Computed values

compound  symmetry  system  theory  result
Y4Zr3O12  P-1, no. 2  O self-interstitial  r²SCAN with HSE06 band edges  double donor level (+2/+1) above Ev 0.27 eV; double donor level (+2/+1) below Ec 5.56 eV; donor level (+1/0) above Ev 0.94 eV; donor ionization energy (+1/0) 4.89 eV; transition level (0/-2) above Ev 1.95 eV; transition level (0/-2) below Ec 3.87 eV
ZrS2  R-3m  Al on Zr's site  DD-RSH-CAM  transition level (+1/-1) above Ev 0.55 eV; transition level (+1/-1) below Ec 1.27 eV